Computed values

Ni on the In site in c-indium oxide (charge 0, spin 1/2, on the In site with 6 O at a mean 2.18 Å, about Ci symmetry, nucleus: In with 6 O at 2.12 to 2.24 Å, 3.79 Å from the atom with the most spin, mean of 2 alike) was studied in DD-PBE0 on HSE06 geometries (remark: the isotropic part lacks core polarization), where its indium-115 isotropic HFC constant equals 23.0 MHz and its anisotropic ¹¹⁵In hyperfine interaction constant b (A∥ = a + 2b) equals -0.26 MHz.

Mn on the Ga site in IGZO (#10) (Ga and Zn ordered in rows, charge +2, spin 1, about Cs symmetry, nucleus: In with 6 O at 2.13 to 2.28 Å, 3.61 Å from the atom with the most spin, mean of 2 alike) was studied in r²SCAN on HSE06 geometries (remark: the isotropic part lacks core polarization), where its indium-115 isotropic HFC constant equals 7.00 MHz and its anisotropic ¹¹⁵In hyperfine interaction constant b (A∥ = a + 2b) equals 1.42 MHz.

Within PBEsol on HSE06 geometries, a vacancy of In next to a vacancy of P in zinc-blende InP (F-43m) (charge +1, spin 1/2, about Cs symmetry, nucleus: In with 4 P at 2.56 Å, 4.8 Å from the atom with the most spin) (remark: the isotropic part lacks core polarization) is found to have an indium-115 isotropic HFC constant of -14.9 MHz and an anisotropic ¹¹⁵In hyperfine interaction constant b (A∥ = a + 2b) of -0.35 MHz.